## cubic boron nitride, interstitial Sn (Sn$_{\mathrm{i}}$) diffusion, path: the lowest for long-range travel, charge +2
DFT-HSE06 results
remark: a rival form or path lies close; not checked against measurements
lowest principal value of the saddle's elastic dipole less the ground state's orientation average (positive if it expands the crystal): -37.3 eV
middle principal value of the saddle's elastic dipole less the ground state's orientation average (positive if it expands the crystal): 5.5 eV
highest principal value of the saddle's elastic dipole less the ground state's orientation average (positive if it expands the crystal): 42.7 eV